## LiSiH6I (space group P1)
r2SCAN+rVV10 results
effective mass of electrons: 0.57 m₀

## La2OsO5 (space group I4/m)
DFT-r2SCAN results
effective mass of electrons: 1.00 m₀

## RbLaF4 (space group P4/mmm)
DFT-r2SCAN results
effective mass of electrons: 6.90 m₀

## CoV3O8 (space group P1)
r2SCAN+U results
effective mass of electrons: 13.00 m₀

## Cu2MoO5 (space group C2/m)
DFT-r2SCAN results
effective mass of electrons: 7.60 m₀

## Li2AcReN4 (space group Pmn21)
DFT-r2SCAN results
effective mass of electrons: 2.50 m₀

## Fe2RhBr8 (space group Cm)
r2SCAN+U+rVV10 results
effective mass of electrons: 29.00 m₀

## K2CaTa2O7 (space group I4/mmm)
DFT-r2SCAN results
effective mass of electrons: 0.47 m₀

## EuMnOS (space group P6_3mc)
DFT-r2SCAN results
effective mass of electrons: 1.60 m₀

## Na2Mn(CO3)2 (space group R-3)
r2SCAN+U results
effective mass of electrons: 1.10 m₀

## CuPtCl4 (space group C2/c)
r2SCAN+rVV10 results
effective mass of electrons: 8.20 m₀

## K4ZrS4 (space group P-1)
r2SCAN+rVV10 results
effective mass of electrons: 1.10 m₀

## C2H6P2S6 (space group P2_1/c)
r2SCAN+rVV10 results
effective mass of electrons: 1.30 m₀

## Na3GaCr2S6 (space group C2/m)
DFT-r2SCAN results
effective mass of electrons: 4.10 m₀

## ZnNiGeO4 (space group P4_122)
r2SCAN+U results
effective mass of electrons: 0.31 m₀

## SrIrF6 (space group R-3)
DFT-r2SCAN results
effective mass of electrons: 16.00 m₀

## LiVSeS (space group P6_3mc)
DFT-r2SCAN results
effective mass of electrons: 2.50 m₀

## Ca5GeSe6 (space group C2/m)
r2SCAN+rVV10 results
effective mass of electrons: 0.42 m₀

## BaIn2CrF8 (space group P-1)
r2SCAN+U results
effective mass of electrons: 0.90 m₀

## InSnBr3 (space group R-3)
r2SCAN+rVV10 results
effective mass of electrons: 0.89 m₀

## Mg2Mn3O8 (space group R-3m)
r2SCAN+U results
effective mass of electrons: 1.10 m₀

## ZnPtO3 (space group R-3)
DFT-r2SCAN results
effective mass of electrons: 1.30 m₀

## NaLi2Tl3Br6 (space group C2/m)
r2SCAN+rVV10 results
effective mass of electrons: 0.51 m₀

## V6O5F19 (space group P1)
r2SCAN+U+rVV10 results
effective mass of electrons: 9.30 m₀